HfReW [Imma] by r2SCAN -> crystallographic density Dx 17.21 g/cc, energy above the lowest-energy combination of other phases -13 meV/atom, cohesive energy (E_coh) 7.61 eV/atom, DOS(EF) 0.54 per eV per atom
ZrO2 [Pca21] by PBE -> crystallographic density Dx 5.88 g/cc, energy above the lowest-energy combination of other phases 24 meV/atom, cohesive energy (E_coh) 7.54 eV/atom; vs measured: ZrO2 (phase not stated): density 6.1 g/cm³ (structural zirconia ceramic), cohesive energy 7.573 eV per atom (heats of formation)
ordered TiI1.5Cl1.5 [P-62m] by r2SCAN+U -> crystallographic density Dx 3.33 g/cc, energy above the lowest-energy combination of other phases 27 meV/atom
vanadium antimonate [I41md] by r2SCAN -> crystallographic density Dx 5.96 g/cc, cohesive energy (E_coh) 5.17 eV/atom; vs measured: VSbO4 (P42/mnm): density 5980 kg/m³
Fe2IrO8Tc [Imm2] by r2SCAN -> crystallographic density Dx 7.04 g/cc, cohesive energy (E_coh) 5.19 eV/atom, DOS(EF) 0.198 per eV per atom
CsPZn [P63/mmc] by r2SCAN+rVV10 -> crystallographic density Dx 4.58 g/cc, energy above the lowest-energy combination of other phases -79 meV/atom, cohesive energy (E_coh) 2.55 eV/atom
AsBaHMg [P3m1] by r2SCAN -> crystallographic density Dx 4.38 g/cc, energy above the lowest-energy combination of other phases -36 meV/atom, cohesive energy (E_coh) 3.23 eV/atom
Y4SbO4Br [Cmmm] by r2SCAN+rVV10 -> crystallographic density Dx 5.53 g/cc, energy above the lowest-energy combination of other phases 2 meV/atom, cohesive energy (E_coh) 6.52 eV/atom